First-principles data

With HISS, we obtain for the (100) surface of AgHg2AlS4 (I-42m) (5.8 Å film) an ionization energy of 7.4 eV.